La4IrSbSe2 (space group I4/mmm) / PBE / volume per atom 30.3 Å^3/atom